Calculated properties

| compound | space group | method | result |
|---|---|---|---|
| C3H4N3ORbS3 | P-1 | r2SCAN+rVV10 | gap slope with pressure -97.8 meV/GPa; computed gap slope with log volume 1.64 eV; computed least direct gap slope with log volume 1.64 eV; hydrostatic bulk modulus 16.8 GPa |
| LaCr(AsO4)2 | P-3m1, #164 | r2SCAN+U | gap slope with pressure 15.4 meV/GPa; computed gap slope with log volume -1.74 eV; computed least direct gap slope with log volume -1.75 eV; log moment slope with log volume 0.14; hydrostatic bulk modulus 113 GPa |
| Bi2O2Te | I4/mmm, #139 | r2SCAN | gap slope with pressure 35.8 meV/GPa; computed gap slope with log volume -2.77 eV; computed least direct gap slope with log volume -3.94 eV; hydrostatic bulk modulus 77.6 GPa |
| Ba2NbMoO6 | Fm-3m, #225 | r2SCAN+U | gap slope with pressure -28.7 meV/GPa; computed gap slope with log volume 4.78 eV; computed least direct gap slope with log volume 3.76 eV; log moment slope with log volume 0.34; hydrostatic bulk modulus 166 GPa |
| SrInAlF6 | P312, #149 | r2SCAN | gap slope with pressure -152 meV/GPa; computed gap slope with log volume 3.44 eV; computed least direct gap slope with log volume 3.20 eV; hydrostatic bulk modulus 22.6 GPa |
| MnSc2SnO6 | R3, #146 | r2SCAN+U | gap slope with pressure -2.2 meV/GPa; computed gap slope with log volume 0.39 eV; computed least direct gap slope with log volume 0.39 eV; log moment slope with log volume 0.04; hydrostatic bulk modulus 173 GPa |
| Rb2Li2GeO4 | P-1, #2 | r2SCAN | gap slope with pressure 99.8 meV/GPa; computed gap slope with log volume -4.69 eV; computed least direct gap slope with log volume -4.58 eV; hydrostatic bulk modulus 47.0 GPa |
| Cd2Si2AsP3 | C2, #5 | r2SCAN | gap slope with pressure -29.5 meV/GPa; computed gap slope with log volume 2.34 eV; computed least direct gap slope with log volume 2.34 eV; hydrostatic bulk modulus 79.1 GPa |
| Ga2SbS4 | P4/nnc, #126 | r2SCAN | gap slope with pressure -15.3 meV/GPa; computed gap slope with log volume 0.37 eV; computed least direct gap slope with log volume -0.96 eV; hydrostatic bulk modulus 24.4 GPa |
| K3SnTe3 | P21/c, #14 | r2SCAN+rVV10 | gap slope with pressure 15.3 meV/GPa; computed gap slope with log volume -0.24 eV; computed least direct gap slope with log volume -0.13 eV; hydrostatic bulk modulus 15.6 GPa |
| CsCu5Se3 | Pmma, #51 | r2SCAN | gap slope with pressure -9.3 meV/GPa; computed gap slope with log volume 0.31 eV; computed least direct gap slope with log volume -0.02 eV; hydrostatic bulk modulus 33.2 GPa |
| C10H8O2 | P21, #4 | r2SCAN+rVV10 | gap slope with pressure -63.2 meV/GPa; computed gap slope with log volume 0.80 eV; computed least direct gap slope with log volume 0.50 eV; hydrostatic bulk modulus 12.7 GPa |
| Ag3In(AsO4)2 | C2/m | r2SCAN | gap slope with pressure 6.0 meV/GPa; computed gap slope with log volume -0.58 eV; computed least direct gap slope with log volume -0.84 eV; hydrostatic bulk modulus 96.1 GPa |
| SbAsTe3 | Pnma, #62 | r2SCAN+rVV10 | gap slope with pressure 57.7 meV/GPa; computed gap slope with log volume -1.36 eV; computed least direct gap slope with log volume -2.01 eV; hydrostatic bulk modulus 23.6 GPa |
| CaAlSiN3 | P21, #4 | r2SCAN | gap slope with pressure 2.4 meV/GPa; computed gap slope with log volume -0.44 eV; computed least direct gap slope with log volume -0.45 eV; hydrostatic bulk modulus 182 GPa |
| C6H4CuN4O2 | P21/c, #14 | r2SCAN+rVV10 | gap slope with pressure 10.7 meV/GPa; computed gap slope with log volume -0.23 eV; computed least direct gap slope with log volume -0.39 eV; log moment slope with log volume 0.04; hydrostatic bulk modulus 21.6 GPa |
| CaBi2O4 | C2/c, #15 | r2SCAN | gap slope with pressure -73.3 meV/GPa; computed gap slope with log volume 2.20 eV; computed least direct gap slope with log volume 2.24 eV; hydrostatic bulk modulus 30.0 GPa |
| AgNiF3 | Cmcm | r2SCAN+U | gap slope with pressure 5.7 meV/GPa; computed gap slope with log volume -0.50 eV; computed least direct gap slope with log volume -1.01 eV; log moment slope with log volume 0.02; hydrostatic bulk modulus 87.9 GPa |
| Sc6ReO12 | R-3, #148 | r2SCAN | gap slope with pressure -1.3 meV/GPa; computed gap slope with log volume 0.24 eV; computed least direct gap slope with log volume 0.22 eV; log moment slope with log volume 0.08; hydrostatic bulk modulus 179 GPa |
| AgTeO3 | P21/m, #11 | r2SCAN | gap slope with pressure 13.7 meV/GPa; computed gap slope with log volume -1.07 eV; computed least direct gap slope with log volume -0.96 eV; hydrostatic bulk modulus 77.9 GPa |
| Nb2O5 | P21/m, #11 | r2SCAN+rVV10 | gap slope with pressure -63.5 meV/GPa; computed gap slope with log volume 2.30 eV; computed least direct gap slope with log volume 0.92 eV; hydrostatic bulk modulus 36.2 GPa |
| Cu2Co3O8 | P-1 | r2SCAN+U | gap slope with pressure 7.6 meV/GPa; computed gap slope with log volume -1.54 eV; computed least direct gap slope with log volume -1.45 eV; log moment slope with log volume 0.59; hydrostatic bulk modulus 204 GPa |
| NiP2O6 | C2/c | r2SCAN+U | gap slope with pressure 35.1 meV/GPa; computed gap slope with log volume -3.47 eV; computed least direct gap slope with log volume -3.47 eV; log moment slope with log volume -0.01; hydrostatic bulk modulus 98.8 GPa |
| K2ZnCl4 | Pna21 | r2SCAN+rVV10 | gap slope with pressure 32.6 meV/GPa; computed gap slope with log volume -0.55 eV; computed least direct gap slope with log volume -0.55 eV; hydrostatic bulk modulus 16.8 GPa |
| Cs2NiF5 | P4/mmm, #123 | r2SCAN+U | gap slope with pressure 26.5 meV/GPa; computed gap slope with log volume -0.65 eV; computed least direct gap slope with log volume -0.73 eV; log moment slope with log volume 0.10; hydrostatic bulk modulus 24.4 GPa |
| C6H14CuN2O6 | P21, #4 | r2SCAN+rVV10 | gap slope with pressure 6.3 meV/GPa; computed gap slope with log volume -0.13 eV; computed least direct gap slope with log volume -0.18 eV; hydrostatic bulk modulus 20.0 GPa |
| BaLaMnSnO6 | Cm, #8 | r2SCAN+U | gap slope with pressure -39.2 meV/GPa; computed gap slope with log volume 5.44 eV; computed least direct gap slope with log volume 5.07 eV; log moment slope with log volume 0.23; hydrostatic bulk modulus 139 GPa |
| C9H9N3O2 | P-1, #2 | r2SCAN+rVV10 | gap slope with pressure -152 meV/GPa; computed gap slope with log volume 2.10 eV; computed least direct gap slope with log volume 1.87 eV; hydrostatic bulk modulus 13.8 GPa |
| BiAsTe3 | P21/m, #11 | r2SCAN+rVV10 | gap slope with pressure -55.9 meV/GPa; computed gap slope with log volume 1.62 eV; computed least direct gap slope with log volume 1.67 eV; hydrostatic bulk modulus 28.9 GPa |
| SrGd2O4 | Pnma, #62 | r2SCAN | gap slope with pressure -16.2 meV/GPa; computed gap slope with log volume 1.64 eV; computed least direct gap slope with log volume 1.64 eV; log moment slope with log volume 0.01; hydrostatic bulk modulus 101 GPa |
| K3NaRe2O9 | P63/mmc | r2SCAN | gap slope with pressure 0.5 meV/GPa; computed gap slope with log volume -0.02 eV; computed least direct gap slope with log volume -0.02 eV; hydrostatic bulk modulus 46.3 GPa |
| CsBaVS4 | Pnma, #62 | r2SCAN+rVV10 | gap slope with pressure -46.4 meV/GPa; computed gap slope with log volume 1.22 eV; computed least direct gap slope with log volume 1.24 eV; hydrostatic bulk modulus 26.3 GPa |